DFT results

Task: estimate the PBEsol at r2SCAN's lattice result for the N–N complex (N$_\text{O}$–N$_\text{O}$) in cubic Y$_{2}$O$_{3}$ (No. 206) (defect charge +4, C1 point symmetry).
Answer: length of the defect's N-N bond 1.140 Å